First-principles data

With LAK with a full core hole on r²SCAN geometries, we obtain for the O atom (of those within 4 Å) whose 1s level changes most at an O vacancy (charge +2) in a-InGaZnO$_{4}$ (cooling rate 3 K/ps) (remark: such values missed their lab check; a learned potential made the glass; some sites aren't minima in HSE06; some sites include a lasting rearrangement of the glass) an O K-edge absorption centroid (528–548 eV, 1 eV broadening, calibrated to the measured ZnO peak, maximum over 38 sites) of 539.07 eV, an O K-edge centroid scatter (1σ, 38 sites) of 0.30 eV, a normalized first moment of the O K-edge XAS (528 to 548 eV, 1 eV broadening, aligned to the measured ZnO peak), averaged across the 4 sites with bonds to 2 In and 2 Ga of 538.72 eV, a normalized first moment of the O K-edge absorption spectrum over 528–548 eV (1 eV broadening, calibrated to the measured ZnO peak, 5-site average for O bound to 2 In, 1 Ga and 1 Zn) of 538.34 eV, a centroid of the O K-edge X-ray absorption spectrum between 528 and 548 eV, broadened by 1 eV, aligned to the experimental peak of ZnO and averaged over the 3 sites where O is coordinated by 3 In of 538.02 eV and a normalized first moment of the O K-edge absorption spectrum over 528–548 eV (1 eV broadening, calibrated to the measured ZnO peak, 3-site average for O bound to 1 In, 2 Ga and 1 Zn) of 538.58 eV.